Simulation summary

Compound & System & Functional & Remark & Result \\
\hline
out-diffusion of H toward the Si/Ti-terminated C54 TiSi$_2$(131) surface & axes chosen so that a < b < c, 1.4 hydrogen atoms per square nanometre, from its most stable site down to 2.15 Å below to its most stable site on the surface & BEEF-vdW on rescaled rev-vdW-DF2 geometries & not checked against measurements & effective barrier for the overall process, ZPE not included 0.19 eV \\
single Zn atom adsorbed at a close-packed step of V(110) & - & DFT-PBEsol & - & ΔE(terrace → step foot) -0.492 eV \\
[Sn(C$_2$HO$_4$)(H$_2$O)$_3$]+ in water & roughly square pyramidal, singlet, ligand bound by 2 carboxyl O, protonated at carboxyl O; ligand, in any protonation state: oxalate & ωB97M-V/SMD//B3LYP-D4 with no outer waters & - & intrinsic atomic orbital partial charge on tin 1.22 e; Knizia IAO charge on the oxalate ligand -0.63 e; average IAO charge per water ligand 0.14 e; net atomic charge of the most positive H from IAO population analysis 0.447 e \\
amorphous Ga-Zn-O with Ga:Zn = 1:5 & O atom (bonded to 4 Zn; 3.74 Å from the defect) (the higher in coupling of 2 such) at an O vacancy (charge 0; the missing O was bonded to 4 Zn; nearest metals Zn at 1.5 Å, Zn at 1.5 Å, Zn at 1.9 Å, Zn at 2.4 Å and Zn at 3.4 Å) & HSE06 on r2SCAN geometries & such values missed their lab check; a learned potential made the glass; the sign means little, as η is near 1 & ¹⁷O quadrupolar coupling constant C_Q 0.82 MHz \\
hydroxylated monoclinic HfO$_2$($\bar{1}$11) with 2.3 terminal and 2.3 bridging OH/nm² & reaction CoCp(CO)2 → Co(C5H5)(CO)* + CO (neutral ligand's displacement), surface supercell of 1.31 nm² & r2SCAN+rVV10 & its electronic state is in doubt & d(Co–O) at the TS (bond formed) 2.17 Å; TS bond length of the Co–C bond that is cleaved 1.99 Å; lower-bound estimate of the transition structure's imaginary frequency 118 cm⁻¹ \\
gaseous GaH2F & name: fluorodihydridogallium & binary-encounter-Bethe (BEB) theory on G0W0 levels//ωB97X-D3(BJ) & this method missed its lab check & peak electron-impact total ionization cross section (TICS) 4.94 Å² \\
RuOF$_4$* → RuOF$_3$* + F* on Ru(0001) precovered with 11.8 Si/nm² & A = 1.02 nm² & harmonic transition-state theory on rev-vdW-DF2 & this method missed its lab check on clean surfaces' barriers; the layer has a lower arrangement that the search missed; the surface itself rearranges; may be too fast, as any rise to the separated fragments isn't counted; further bonds break past the saddle & log10 of the reactive sticking coefficient at 300 °C 0.0 \\
gaseous Mo(acac)2 & name: bis(acetylacetonato)molybdenum & G0W0@ωB97X-D3(BJ)//ωB97X-D3(BJ) & not checked against measurements & binding energy of occupied level 25, counted from the highest, with levels of like energy grouped 17.1 eV; binding energy of occupied level 26, counted from the highest, with levels of like energy grouped 17.8 eV; binding energy of occupied level 27, counted from the highest, with levels of like energy grouped 19.2 eV; binding energy of occupied level 28, counted from the highest, with levels of like energy grouped 22.5 eV; binding energy of occupied level 29, counted from the highest, with levels of like energy grouped 23.8 eV; binding energy of occupied level 30, counted from the highest, with levels of like energy grouped 24.5 eV \\
baddeleyite (zirconia) & Rh replacing Zr (Rh$_{\mathrm{Zr}}$), charge +2, spin 3/2, about C1 symmetry, nucleus: O with 4 Zr at 2.16 to 2.32 Å, 4.81 Å from the atom with the most spin & r2SCAN on HSE06 geometries & a lower, rearranged state exists & ¹⁷O quadrupole coupling constant -0.76 MHz; Voronoi spin population of the atom 0.028 electrons \\
reaction Al(CH3CH(CH2)CH3)3* → Al(CH3CH(CH2)CH3)2* + CH3CH(CH2)CH3* on Al-terminated RuAl(100) precovered with 1.2 chd per nm² & 1.61 nm² cell, chd: 1,3-cyclohexadiene & RPBE//rev-vdW-DF2 & the path may rise further; only an estimate, as no saddle converged; the reactant is unbound in this method, so this means little & forward activation barrier from the adsorbed reactant 0.39 eV \\
amorphous SiO2 with 4.1 OH per nm² & etch step (*O)3Si(OH) + HF(g) + NH3(g) → (*O)2SiF(OH) + *OH + NH3(g) (HF breaking the Si-O back bond, with NH3 as the proton's relay), at a site where one Si atom starts bonded to O at 1.59, O at 1.61, O at 1.64, O at 1.65 Å, 1.45 nm² cell & transition-state theory on RPBE//r2SCAN+rVV10 & r2SCAN+rVV10 missed its lab check on barriers; one patch of a glass that a learned potential made; one site of one small amorphous model; the surface is metastable, as it has a lower form & lg(k/s⁻¹) at 25 °C, reactant already adsorbed -6.2; lg(k/s⁻¹) at 250 °C, reactant already adsorbed 1.8; lg(k/s⁻¹) at 600 °C, reactant already adsorbed 6.0 \\
reaction AlH3(N(CH3)3)* → AlH3* + N(CH3)3* on Al/Ni-terminated NiAl(110) precovered with 1.2 iPr-dad per nm² & 1.64 nm² cell, iPr-dad: 1,4-diisopropyl-1,4-diazabutadiene & optB88-vdW//rev-vdW-DF2 & the same calculation in rev-vdW-DF2 missed its lab check on clean surfaces' barriers; the barrier may be too high, as the path starts above the reactants' lowest state & forward activation barrier from the adsorbed reactant 1.01 eV; E$_a$,app (from the gas-phase reactant) -0.71 eV \\
substitutional H on an O site in amorphous indium lanthanum oxide (In/La = 5/1) & mean across sites & DFT-HSE06 & a learned potential made the glass; not checked against measurements & reaction energy (eV/H) for vacancy filling from gaseous H$_2$, empty q = 0, filled q = +1, Fermi level pinned at the CBM, negative = favorable -0.26 eV; reaction energy (eV/H) for vacancy filling from gaseous H$_2$, empty q = +2, filled q = +1, Fermi level pinned at the CBM, negative = favorable -0.19 eV \\
clean Ag(111) & ordered monolayer of the phosphonic acid C11H23O3P (R-PO(OH)2 → RPO3H* + ½ H2, R = undec-10-enyl) & optB88-vdW on rev-vdW-DF2 geometries & this kind of calculation missed its lab check & coverage Γ of lowest E per molecule (tested at 3.47, 3.97 and 4.63) 3.97 molecules/nm² \\
(Y, Ta) co-doped SrZrO$_3$ perovskite (1 Y and 1 Ta on Zr sites per 8 f.u.) & most stable configuration found, fully relaxed, P$\bar{1}$ symmetry, pseudocubic a ≤ b ≤ c & DFT-PBEsol & the same calculation in r2SCAN+rVV10 missed its lab check & frequency of the soft mode polarized along a 76 cm⁻¹; soft-mode wavenumber along b 88 cm⁻¹; soft-mode wavenumber along c 147 cm⁻¹; relative contribution of the soft mode to the lattice dielectric constant along a 0.11; fractional soft-mode contribution to ε$_{ion}$ along b 0.19; Δε$_{soft}$/ε$_{ion}$ along c 0.12 \\
the gas-phase ligand exchange IrF6 + GeH4 → IrHF5 + GeH3F & - & ωB97X-D3(BJ) & - & entropy change of the reaction at 298 K and 1 bar 47.1 J/(mol K); zero-point vibrational energy contribution to the heat of reaction 1.1 kJ mol⁻¹ \\